Computed values

* zincblende zinc selenide, substitutional germanium impurity at the zinc site (GeZn), charge 0, atom: Se with 3 Zn at 2.44 Å and 1 Ge at 2.67 Å, 2.7 Å from the defect: HSE06 ΔSCF on r2SCAN geometries (remark: such values missed their lab check, which had only other elements) Se 3d core-level shift relative to the perfect crystal -0.34 eV